Relaxed structures from a DFT study of CH2 adsorbed on Mo(110) precovered with 2.9 (CH3)3CN per nm²

They can include metastable forms and reference structures, such as a clean host or a free molecule. Learned potentials proposed many of the starting structures, and made any amorphous part.

A slab (C21H47Mo100N5), relaxed in rev-vdW-DF2 with the first 50 atoms held:
173
Lattice="13.6343 0 0 -4.5448 12.8545 0 0 0 25" pbc="T T F"
Mo 0 0 6
Mo 2.727 0 6
Mo 5.454 0 6
Mo 8.181 0 6
Mo 10.907 0 6
Mo -0.909 2.571 6
Mo 1.818 2.571 6
Mo 4.545 2.571 6
Mo 7.272 2.571 6
Mo 9.998 2.571 6
Mo -1.818 5.142 6
Mo 0.909 5.142 6
Mo 3.636 5.142 6
Mo 6.363 5.142 6
Mo 9.089 5.142 6
Mo -2.727 7.713 6
Mo 0 7.713 6
Mo 2.727 7.713 6
Mo 5.454 7.713 6
Mo 8.181 7.713 6
Mo -3.636 10.284 6
Mo -0.909 10.284 6
Mo 1.818 10.284 6
Mo 4.545 10.284 6
Mo 7.272 10.284 6
Mo 0.909 1.286 8.226
Mo 3.636 1.286 8.226
Mo 6.363 1.286 8.226
Mo 9.089 1.286 8.226
Mo 11.816 1.286 8.226
Mo 0 3.856 8.226
Mo 2.727 3.856 8.226
Mo 5.454 3.856 8.226
Mo 8.181 3.856 8.226
Mo 10.907 3.856 8.226
Mo -0.909 6.427 8.226
Mo 1.818 6.427 8.226
Mo 4.545 6.427 8.226
Mo 7.272 6.427 8.226
Mo 9.999 6.427 8.226
Mo -1.818 8.998 8.226
Mo 0.909 8.998 8.226
Mo 3.636 8.998 8.226
Mo 6.363 8.998 8.226
Mo 9.089 8.998 8.226
Mo -2.727 11.569 8.226
Mo 0 11.569 8.226
Mo 2.727 11.569 8.226
Mo 5.454 11.569 8.226
Mo 8.181 11.569 8.226
Mo 0.014 0.015 10.386
Mo 5.477 0.002 10.437
Mo 7.276 2.56 10.445
Mo 0.906 5.114 10.435
Mo 3.624 5.159 10.441
Mo 5.426 7.697 10.438
Mo 10.889 7.725 10.401
Mo -0.901 10.293 10.44
Mo 7.264 10.285 10.449
Mo 2.734 0.006 10.47
Mo 10.921 0.011 10.486
Mo -0.905 2.559 10.456
Mo 1.83 2.576 10.461
Mo 4.531 2.583 10.451
Mo 10.006 2.579 10.455
Mo -1.819 5.149 10.46
Mo 6.363 5.128 10.467
Mo 9.094 5.138 10.479
Mo -0.006 7.71 10.473
Mo 2.706 7.721 10.479
Mo 8.168 7.721 10.481
Mo -3.641 10.297 10.468
Mo 1.824 10.263 10.476
Mo 4.565 10.29 10.463
Mo 3.656 12.843 10.492
Mo 0.913 1.262 12.625
Mo 3.666 1.277 12.629
Mo 6.315 1.342 12.591
Mo 11.81 1.289 12.598
Mo 10.94 3.823 12.634
Mo -0.051 3.909 12.578
Mo 5.479 3.854 12.579
Mo -0.914 6.444 12.555
Mo 1.809 6.414 12.635
Mo 4.583 6.371 12.593
Mo 7.193 6.472 12.614
Mo 9.98 6.454 12.622
Mo -1.861 8.98 12.583
Mo 9.034 9.008 12.631
Mo -2.713 11.55 12.623
Mo 0.025 11.583 12.608
Mo 8.273 11.659 12.609
Mo 9.09 1.246 12.667
Mo 2.698 3.867 12.658
Mo 8.208 3.883 12.67
Mo 6.312 8.919 12.661
Mo 0.888 9.039 12.7
Mo 3.609 9.008 12.681
Mo 5.574 11.464 12.663
Mo 2.783 11.583 12.665
N 7.594 0.415 13.938
N 2.244 2.226 13.931
N 9.636 4.842 13.939
N 7.372 10.272 13.878
N 2.26 7.985 13.965
C -1.102 10.402 14.052
H -1.17 9.316 14.457
H -1.029 10.966 15
H 3.762 6.09 15.146
H 8.872 8.521 15.228
H 0.445 3.667 15.33
H 1.169 5.877 15.336
H 10.445 7.091 15.297
H 9.746 10.088 15.318
C 7.441 0.449 15.424
H -0.072 1.962 15.443
C 2.098 2.244 15.417
C 9.754 5.006 15.422
H -1.882 5.882 15.382
C 2.343 7.721 15.436
C 7.563 10.251 15.375
H 1.843 11.403 15.425
H 0.786 12.825 15.434
H 1.65 0.112 15.529
H 6.154 2.2 15.49
H 7.881 2.575 15.492
H 4.513 7.672 15.49
H 8.502 12.21 15.468
H 8.029 6.32 15.558
H 3.374 0.509 15.733
H 4.136 2.952 15.725
H 11.344 3.547 15.67
H 2.914 4.244 15.653
C 3.669 7.018 15.744
H 0.207 7.34 15.661
H 6.424 8.436 15.681
C 8.875 9.526 15.693
H 4.423 11.795 15.702
H 6.741 12.252 15.687
H 9.574 0.612 15.789
C 0.678 2.689 15.794
H 9.724 2.838 15.768
H 7.625 4.604 15.773
C 10.746 6.134 15.755
H 5.441 9.92 15.758
C 1.724 12.412 15.836
C 7.132 1.876 15.88
C 1.165 6.84 15.876
H 3.082 9.715 15.873
C 7.647 11.679 15.92
C 2.352 0.837 15.974
C 3.111 3.224 16.018
C 10.318 3.718 16.038
C 8.379 5.37 16
H 1.312 9.532 16.031
C 6.414 9.483 16.027
C 4.191 12.809 16.066
C 2.28 9.039 16.204
H 10.805 6.278 16.847
H 3.742 6.743 16.809
H 8.992 9.383 16.78
H 0.578 2.799 16.887
H 1.645 12.348 16.934
H 7.114 1.94 16.981
H 1.221 6.633 16.957
H 7.787 11.662 17.014
H 2.228 0.826 17.069
H 3.044 3.23 17.117
H 10.352 3.801 17.137
H 8.433 5.499 17.093
H 6.514 9.488 17.125
H 4.111 12.78 17.164
H 2.392 8.863 17.286

A slab (C21H47Mo100N5), relaxed in rev-vdW-DF2 with the first 50 atoms held:
173
Lattice="13.6343 0 0 -4.5448 12.8545 0 0 0 25" pbc="T T F"
Mo 0 0 6
Mo 2.727 0 6
Mo 5.454 0 6
Mo 8.181 0 6
Mo 10.907 0 6
Mo -0.909 2.571 6
Mo 1.818 2.571 6
Mo 4.545 2.571 6
Mo 7.272 2.571 6
Mo 9.998 2.571 6
Mo -1.818 5.142 6
Mo 0.909 5.142 6
Mo 3.636 5.142 6
Mo 6.363 5.142 6
Mo 9.089 5.142 6
Mo -2.727 7.713 6
Mo 0 7.713 6
Mo 2.727 7.713 6
Mo 5.454 7.713 6
Mo 8.181 7.713 6
Mo -3.636 10.284 6
Mo -0.909 10.284 6
Mo 1.818 10.284 6
Mo 4.545 10.284 6
Mo 7.272 10.284 6
Mo 0.909 1.286 8.226
Mo 3.636 1.286 8.226
Mo 6.363 1.286 8.226
Mo 9.089 1.286 8.226
Mo 11.816 1.286 8.226
Mo 0 3.856 8.226
Mo 2.727 3.856 8.226
Mo 5.454 3.856 8.226
Mo 8.181 3.856 8.226
Mo 10.907 3.856 8.226
Mo -0.909 6.427 8.226
Mo 1.818 6.427 8.226
Mo 4.545 6.427 8.226
Mo 7.272 6.427 8.226
Mo 9.999 6.427 8.226
Mo -1.818 8.998 8.226
Mo 0.909 8.998 8.226
Mo 3.636 8.998 8.226
Mo 6.363 8.998 8.226
Mo 9.089 8.998 8.226
Mo -2.727 11.569 8.226
Mo 0 11.569 8.226
Mo 2.727 11.569 8.226
Mo 5.454 11.569 8.226
Mo 8.181 11.569 8.226
Mo 0.009 0.009 10.434
Mo 5.458 -0.001 10.393
Mo 1.806 2.57 10.424
Mo 9.106 5.144 10.446
Mo 0.921 5.164 10.45
Mo -2.72 7.697 10.443
Mo 0.004 7.723 10.44
Mo 5.467 7.703 10.397
Mo 8.17 0.005 10.463
Mo 4.538 2.56 10.477
Mo 7.276 2.576 10.475
Mo 9.987 2.551 10.458
Mo 12.717 2.576 10.467
Mo -1.81 5.138 10.497
Mo 3.63 5.132 10.476
Mo 6.374 5.147 10.477
Mo 2.743 7.715 10.463
Mo 8.173 7.716 10.454
Mo -3.632 10.279 10.48
Mo -0.914 10.279 10.468
Mo 1.82 10.293 10.459
Mo 4.558 10.278 10.465
Mo 7.273 10.296 10.468
Mo -1.802 12.844 10.451
Mo 6.36 12.847 10.458
Mo 0.942 1.227 12.593
Mo 6.362 1.235 12.642
Mo 3.648 1.299 12.572
Mo 9.145 1.282 12.643
Mo 11.829 1.346 12.615
Mo 0.079 3.818 12.649
Mo 5.458 3.852 12.608
Mo 1.776 6.42 12.637
Mo 4.559 6.449 12.642
Mo 7.257 6.412 12.592
Mo 9.961 6.465 12.624
Mo 0.959 8.937 12.579
Mo 9.154 8.946 12.583
Mo 3.65 8.986 12.575
Mo 6.335 8.961 12.633
Mo 8.187 11.528 12.639
Mo -2.776 11.583 12.648
Mo 0.026 11.587 12.624
Mo 2.714 11.556 12.576
Mo 5.427 11.586 12.639
Mo 2.729 3.846 12.665
Mo 8.176 3.84 12.667
Mo 10.868 3.92 12.687
Mo -0.915 6.431 12.676
Mo -1.78 9.04 12.675
N 7.702 2.199 13.945
N 3.194 5.483 13.932
N 6.771 10.569 13.914
N -1.352 10.707 13.949
N 11.31 5.545 13.968
C -0.308 2.192 14.089
H 12.287 1.902 14.499
H 0.291 2.212 15.018
H 8.697 9.299 15.238
H 4.011 0.019 15.377
H 6.182 0.477 15.441
C 7.626 2.103 15.439
C 3.205 5.461 15.426
C 6.86 10.458 15.401
C -1.211 10.797 15.436
H 8.621 0.175 15.523
H 5.436 2.095 15.518
H 5.01 4.283 15.502
C 11.299 5.612 15.464
H 9.12 5.833 15.53
H -1.091 7.403 15.512
H 10.012 7.361 15.513
H 7.232 8.307 15.466
H 0.26 9.183 15.486
H 0.976 10.812 15.454
H 8.483 11.917 15.532
H 9.737 1.56 15.609
H 2.718 3.34 15.579
H 10.667 3.522 15.557
H 1.294 4.41 15.55
H 5.304 6.041 15.587
H 1.682 7.024 15.565
H 3.352 7.623 15.645
H 5.016 9.32 15.606
H -2.288 12.687 15.605
H 7.048 4.194 15.651
H -0.192 5.879 15.677
H 4.786 11.08 15.704
H 6.855 12.613 15.72
H 8.78 3.886 15.841
H -2.385 8.99 15.752
C 7.726 9.246 15.765
C 8.753 1.188 15.934
C 6.289 1.49 15.867
H -1.251 3.784 15.922
C 2.322 4.31 15.93
C 4.633 5.231 15.918
C 10.02 6.335 15.909
C 0.144 10.215 15.863
H -3.312 10.503 15.859
C -1.305 12.266 15.875
C -1.118 6.398 15.959
C 2.687 6.804 15.959
C 5.457 10.255 15.988
C 7.482 11.743 15.966
C 7.784 3.49 16.06
C 11.376 4.2 16.056
C -2.352 10.029 16.104
H 7.93 9.211 16.848
H 8.747 1.125 17.034
H 6.236 1.41 16.965
H 2.293 4.295 17.031
H 4.668 5.163 17.018
H 9.964 6.384 17.009
H 0.234 10.193 16.961
H -1.17 12.349 16.966
H 11.141 4.215 17.133
H -1.142 6.502 17.057
H 2.637 6.788 17.06
H 5.505 10.201 17.087
H 7.584 11.677 17.061
H 7.663 3.446 17.154
H -2.232 10.025 17.199

A slab (C21H47Mo100N5), relaxed in rev-vdW-DF2 with the first 50 atoms held:
173
Lattice="13.6343 0 0 -4.5448 12.8545 0 0 0 25" pbc="T T F"
Mo 0 0 6
Mo 2.727 0 6
Mo 5.454 0 6
Mo 8.181 0 6
Mo 10.907 0 6
Mo -0.909 2.571 6
Mo 1.818 2.571 6
Mo 4.545 2.571 6
Mo 7.272 2.571 6
Mo 9.998 2.571 6
Mo -1.818 5.142 6
Mo 0.909 5.142 6
Mo 3.636 5.142 6
Mo 6.363 5.142 6
Mo 9.089 5.142 6
Mo -2.727 7.713 6
Mo 0 7.713 6
Mo 2.727 7.713 6
Mo 5.454 7.713 6
Mo 8.181 7.713 6
Mo -3.636 10.284 6
Mo -0.909 10.284 6
Mo 1.818 10.284 6
Mo 4.545 10.284 6
Mo 7.272 10.284 6
Mo 0.909 1.286 8.226
Mo 3.636 1.286 8.226
Mo 6.363 1.286 8.226
Mo 9.089 1.286 8.226
Mo 11.816 1.286 8.226
Mo 0 3.856 8.226
Mo 2.727 3.856 8.226
Mo 5.454 3.856 8.226
Mo 8.181 3.856 8.226
Mo 10.907 3.856 8.226
Mo -0.909 6.427 8.226
Mo 1.818 6.427 8.226
Mo 4.545 6.427 8.226
Mo 7.272 6.427 8.226
Mo 9.999 6.427 8.226
Mo -1.818 8.998 8.226
Mo 0.909 8.998 8.226
Mo 3.636 8.998 8.226
Mo 6.363 8.998 8.226
Mo 9.089 8.998 8.226
Mo -2.727 11.569 8.226
Mo 0 11.569 8.226
Mo 2.727 11.569 8.226
Mo 5.454 11.569 8.226
Mo 8.181 11.569 8.226
Mo 0.037 -0.001 10.444
Mo 1.828 2.558 10.446
Mo 4.544 2.58 10.444
Mo 10.014 2.554 10.404
Mo -0.003 7.721 10.433
Mo 5.459 7.697 10.386
Mo 10.891 7.695 10.436
Mo 1.821 10.267 10.427
Mo 5.468 0.018 10.453
Mo 7.284 2.568 10.462
Mo 12.717 2.572 10.456
Mo 0.91 5.139 10.483
Mo 3.626 5.135 10.469
Mo 6.363 5.145 10.461
Mo 9.099 5.124 10.463
Mo -1.818 5.154 10.47
Mo 2.737 7.703 10.458
Mo 8.168 7.712 10.456
Mo -0.92 10.282 10.453
Mo 4.548 10.275 10.486
Mo 7.272 10.298 10.465
Mo 9.995 10.258 10.462
Mo 3.642 12.845 10.486
Mo -1.812 12.853 10.495
Mo 6.376 12.853 10.485
Mo 0.89 1.328 12.618
Mo 6.325 1.305 12.63
Mo 11.801 1.281 12.584
Mo 0.071 3.805 12.582
Mo 5.501 3.79 12.58
Mo 10.882 3.833 12.643
Mo 8.202 3.85 12.565
Mo -0.903 6.408 12.646
Mo 4.575 6.436 12.623
Mo 7.258 6.421 12.591
Mo 1.766 6.459 12.642
Mo 9.978 6.461 12.629
Mo 6.356 8.916 12.609
Mo -1.832 9.03 12.62
Mo 0.947 8.99 12.605
Mo 3.643 9.024 12.57
Mo 9.163 8.976 12.629
Mo 0.096 11.505 12.568
Mo 8.234 11.555 12.638
Mo 3.628 1.255 12.685
Mo 9.12 1.286 12.652
Mo 2.759 3.898 12.681
Mo 5.539 11.508 12.707
Mo -2.761 11.605 12.747
Mo 2.787 11.585 12.674
N 7.696 0.395 13.943
N 11.309 5.454 13.917
N 3.181 5.577 13.943
N 6.987 10.416 13.929
N 2.19 0.399 13.993
C -0.47 9.941 14.073
H -0.431 11.023 14.46
H -0.392 9.379 15.023
H 9.233 9.455 15.064
H 7.987 8.165 15.246
H 3.843 7.797 15.344
C 7.687 0.44 15.435
H 0.976 2.324 15.429
H -0.531 4.102 15.367
C 11.361 5.408 15.408
C 3.303 5.684 15.431
C 7.198 10.198 15.4
C 2.156 0.502 15.489
H 6.057 1.899 15.488
H 3.533 2.196 15.503
H 11.557 3.238 15.549
H 4.857 4.154 15.511
H 5.486 5.82 15.467
H -0.536 6.729 15.502
H 5.048 12.308 15.527
H -0.007 0.86 15.556
H 9.713 1.227 15.608
H 7.681 2.613 15.586
H 9.398 4.478 15.614
H 9.364 6.258 15.642
H 2.108 7.504 15.586
H -2.105 7.568 15.638
H 5.695 8.66 15.632
C 8.307 9.155 15.607
H -3.115 11.287 15.596
H 8.594 11.817 15.581
H 1.317 12.11 15.596
H 4.308 0.613 15.733
H 2.808 11.148 15.659
H 2.287 3.798 15.802
C 12.11 4.144 15.848
H 1.219 5.22 15.794
C 9.123 0.356 15.941
C 0.927 1.328 15.893
C 7.064 1.76 15.911
C 4.684 5.183 15.876
C -1.553 6.66 15.929
C 3.116 7.147 15.856
H 5.052 10.3 15.858
H 6.931 12.317 15.904
C 3.421 1.21 15.982
C 9.934 5.373 15.97
C 5.92 9.653 16.047
C 7.652 11.506 16.047
C 2.347 12.099 15.979
C 2.208 4.851 16.098
C -2.437 11.962 16.138
H -1.443 11.495 16.152
H 8.582 9.069 16.671
H -1.379 4.128 16.94
H 3.252 7.254 16.944
H 9.16 0.297 17.042
H 0.885 1.454 16.988
H 6.988 1.774 17.01
H 4.763 5.178 16.975
H -1.467 6.632 17.027
H 3.391 1.351 17.076
H 9.957 5.359 17.072
H 6.056 9.553 17.136
H 7.827 11.37 17.127
H 2.317 12.12 17.08
H 2.286 4.912 17.195
H -2.787 12.038 17.18
